Calculated properties

DFT-PBEsol gives the band of the antisymmetric C-H stretch of CH3 bonded to C (4 modes per cell) at the reacting site after the step O-H* + Hf(MeCp)2Me(OMe) → O-Hf(MeCp)2Me* + MeOH on α-cristobalite SiO2(101) surface with 4.9 single silanol groups per nm² (cell area 1.6 nm²) (remark: such values missed their lab check in r2SCAN+rVV10; the product may have lower forms) an intensity-weighted centroid of the harmonic frequencies of 3025 cm⁻¹.